First-principles data

CaPd2Sn (space group R-3m), +4.5% uniaxial strain along [1-100], other dimensions held / LDA (VWN) / density of states within about 0.2 eV of the Fermi energy 0.512 states/eV per atom / mean Fermi velocity ⟨vF⟩ 6.968 10⁵ m/s
NiMgSi (space group No. 129) / DFT (LDA) / density of states within about 0.2 eV of the Fermi energy 0.490 states/eV per atom
GaPdSc (space group No. 63) / hybrid DFT (HSE06) / density of states within about 0.2 eV of the Fermi energy 0.271 states/eV per atom
Y6InBiO2 (space group Fm-3m), +0.5% uniaxial strain along [110] / SCAN / density of states within about 0.2 eV of the Fermi energy 0.897 states/eV per atom
AlScIrPt (space group F-43m) / hybrid DFT (HSE06) / density of states within about 0.2 eV of the Fermi energy 0.481 states/eV per atom / mean Fermi velocity ⟨vF⟩ 6.160 10⁵ m/s
Cu2PtMg3 (space group No. 123) / DFT-PBEsol / density of states within about 0.2 eV of the Fermi energy 0.317 states/eV per atom / Drude ħω_p (rms average over x, y and z) 7.370 eV / unscreened plasma energy in the basal plane 7.626 eV / Drude plasma frequency for light polarized along c 6.831 eV / direction-averaged ρλ 8.971 10⁻¹⁶ Ω m² / bulk resistivity × MFP, basal plane 8.155 10⁻¹⁶ Ω m²
VPd2Au (space group P4/mmm) / TM / density of states within about 0.2 eV of the Fermi energy 0.863 states/eV per atom / mean Fermi velocity ⟨vF⟩ 4.158 10⁵ m/s
CuAl (space group No. 8) / r²SCAN+SOC / density of states within about 0.2 eV of the Fermi energy 0.196 states/eV per atom
GaMg2 (space group No. 194) / LDA (VWN)+SOC / density of states within about 0.2 eV of the Fermi energy 0.378 states/eV per atom
TiVCN (space group No. 160), pressurized to 7.5 GPa / hybrid DFT (HSE06) / density of states within about 0.2 eV of the Fermi energy 0.289 states/eV per atom / mean Fermi velocity ⟨vF⟩ 5.862 10⁵ m/s
PtTi2S4Se2 (space group No. 156) / r²SCAN+D3(BJ) / density of states within about 0.2 eV of the Fermi energy 0.139 states/eV per atom
CuMgSr (space group No. 129) / rev-vdW-DF2 / density of states within about 0.2 eV of the Fermi energy 0.668 states/eV per atom